Calculated properties

r²SCAN run on Sr2Pt4Al3Sn (space group No. 115) finished: density of states at the Fermi level with spin-orbit coupling = 0.47 per eV per atom
r²SCAN run on Mg2IrIn (space group No. 123) finished: N(EF) = 0.30 per eV per atom
r2SCAN with spin–orbit coupling run on Sc2UO6 (space group No. 136) finished: valence-band spin splitting Δv = 0.00 meV, VB spin-splitting coefficient α = 0.00 eV Å, SOC-induced conduction-band spin splitting = 0.00 meV, conduction-band spin-splitting coefficient α = 0.00 eV Å
r²SCAN run on FeNiRh4Al2 (space group P4/mmm) finished: ρ_calc = 9.20 g cm⁻³
r2SCAN+rVV10 run on C7H6CuN5 (space group No. 4) finished: C46 = -1.0 GPa
r²SCAN run on MnCo5Ge3 (space group No. 193) finished: average Bader charge of Mn = 0.61 e, average Bader charge of Co = -0.09 e, average Bader charge of Ge = -0.06 e
r²SCAN run on CaSbS3 (space group Pnma) finished: average interband contribution to Im(ε) in the 800–2500 nm range = 8.2
r²SCAN run on Hf3ZnC2 (space group P63/mmc) finished: B0 = 154 GPa